Computed values

compound; symmetry; system; method; remark; result; experiment
Sc6NiMgO12; No. 148; temperature: 300; Boltzmann equation in r2SCAN; -; "average κ_L (r2SCAN, 300 K) 17.7 W m⁻¹ K⁻¹; lattice thermal conductivity along the least conductive direction at 300 K (BTE, r2SCAN) 17.46 W m⁻¹ K⁻¹; max-to-min anisotropy ratio of the phonon thermal conductivity at 300 K from r²SCAN BTE calculations 1.04; mean ratio of phonon line width to phonon frequency at 300 K (DFT-BTE, r2SCAN) 0.89 %; off-diagonal share of the lattice thermal conductivity at 300 K from r2SCAN Boltzmann transport 3.57 %"; -
Y3SnN; Pm-3m; -; r²SCAN; -; "rigidity modulus 65 GPa; Young modulus 158 GPa"; -
zinc-blende aluminium phosphide; -; -; GW (G0W0 from r2SCAN); -; theoretical bandgap energy 2.64 eV; band gap = 2.45 eV (300 K, indirect)
Ag2CuO4; P21/c; -; r2SCANh; -; mean atomic volume 11.8 A^3/atom; -
lead(II) selenite (PbSeO3); No. 76; -; G0W0 with spin-orbit coupling; -; theoretical bandgap energy 4.75 eV; PbSeO3 (P21/m): band gap = 3.17 eV
CrB-type YGe; No. 63; -; r2SCAN, from the Fermi surface; -; average plasma frequency ω_p 3.90 eV; -
ReTaB (100); No. 51; -; r²SCAN; -; surface energy γ 3.79 J/m2; -
Mg6B2N; No. 164; -; r²SCAN; -; magnetization M 0.00 μB/atom; -
Nb2Ti2Ba3KO12; No. 115; -; r²SCAN; -; bulk elastic modulus 175 GPa; -
Ba3Gd4O9; R32; (02-27) surface; r²SCAN; -; ionisation energy 3.68 eV; -
Zr3O3N2; Cmcm; -; MPB, on r2SCAN with the gap of HSE06; -; lower wavelength bound of a waveguide's anomalous-dispersion regime 652 nm; -
AlTiSbO6; P42nm; -; r²SCAN; -; E_f -2.65 eV per atom; -
diantimony pentasulfide (Sb2S5); No. 40; -; r2SCAN+rVV10; -; E_f -0.17 eV per atom; -
Ta2Sc2SrBa3O12; No. 224; -; HSEsol, of the electrons alone, at long wavelengths; -; "refractive index 2.065; birefringence δ 0.000"; -
CuAl2-type iron digermanide; -; double counting: fixed, bands: r2scan, kelvin: 600; r2SCAN+DMFT at 600 K with a fixed double counting, paramagnetic, with an assumed rate for phonons; -; ρ(T = 600 K) calculated within DMFT 72 μΩ·cm; -
CdHgP4; No. 7; -; TASK; -; TASK-calculated energy separation between the lowest direct gap and the fundamental gap 0.13 eV; -
C16H20B2N2; No. 2; -; G0W0 from r2SCAN; -; theoretical smallest vertical QP gap minus fundamental QP gap (G₀W₀ without e–h interaction) 0.19 eV; -
KSbP2S6; P21; -; r2SCAN+rVV10; -; E_f -0.58 eV per atom; -
FeW3B3; No. 63; -; r²SCAN; -; "maximum local magnetic moment 1.58 μB; μ_0M 0.25 T; absolute spin polarisation at the Fermi level 18 %; energy by which FM order is favored over the best competing order 28 meV per magnetic atom"; -
BaCr2O4; Pmmn; -; r2SCAN+U; without scattering by spins; "κ_L along a at 600 K (BTE, r2SCAN+U) 9.06 W m⁻¹ K⁻¹; lattice thermal conductivity along the b axis at 600 K (BTE, r2SCAN+U) 3.66 W m⁻¹ K⁻¹; lattice thermal conductivity along the c axis at 600 K (BTE, r2SCAN+U) 9.67 W m⁻¹ K⁻¹; lattice thermal conductivity along the most conductive direction at 600 K (BTE, r2SCAN+U) 9.67 W m⁻¹ K⁻¹; κ_l,avg (600 K, isotopically pure, BTE, r²SCAN+U) 7.58 W m⁻¹ K⁻¹"; -
Be4Si2CN4; No. 119; -; DD-r2SCANH; -; lowest direct band-to-band transition energy minus band gap in DD-r2SCANH 0.15 eV; -
AlMgNOF6; No. 46; -; r2SCAN+rVV10; -; bulk elastic modulus 55 GPa; -
BiGeTe3; No. 36; temperature: 900, bands: hse06, carriers: holes, doping: 19; perturbation theory (r2SCAN); -; AMSET input high-frequency relative permittivity 13.7; -
NbSI2; P1; -; r2SCAN+D4; -; E_f -0.73 eV per atom; -
Cu3TaTe2Se2; Cmm2; temperature: 900, bands: hse06, carriers: electrons, doping: 19; perturbation theory (r2SCAN); -; AMSET input high-frequency relative permittivity 7.5; -
La2GeS; I41/amd; temperature: 300, bands: hse06, doping: 20; Boltzmann transport at a constant relaxation time (r2SCAN's bands fitted to HSE06's, with spin-orbit coupling); -; "constant-relaxation-time thermoelectric power for 10²⁰ electrons/cm³ at 300 K -4 μV K⁻¹; conductivity effective mass at an electron concentration of 10²⁰ cm⁻³ and 300 K 0.24 mₑ; N_v*K* for electrons (n = 10²⁰ cm⁻³, T = 300 K) 5.4; Seebeck coefficient at 300 K and a hole concentration of 10²⁰ cm⁻³ in the constant relaxation time approximation -3 μV K⁻¹; p-type conductivity mass at 300 K and a doping level of 10²⁰ cm⁻³ 0.23 mₑ; Fermi surface complexity factor at 300 K for a hole concentration of 10²⁰ cm⁻³ 3.8"; -
Pb2In5Ca (113); No. 123; -; PBEsol; -; surface energy γ 0.50 J/m2; -
phenakite-type Be2GeO4; -; -; HSE06; -; magnetization M 0.00 μB/atom; -
calcium metavanadate (CaV2O6); No. 12; -; r2SCAN+U; -; "volumetric mass density 3.57 g/cm^3; decomposition energy ΔE_d (compound minus competing phases) 7 meV atom⁻¹"; -
Rh2CaSb2; No. 129; -; r²SCAN; -; "volumetric mass density 7.63 g/cm^3; atomization energy per atom 4.35 eV per atom; density of states at the Fermi energy 0.509 per eV per atom"; -
boron antimonide (BSb); No. 216; -; HSE06; -; E_f 0.30 eV per atom; -
Pt3NiSi4; No. 11; -; r²SCAN; -; bulk elastic modulus 189 GPa; -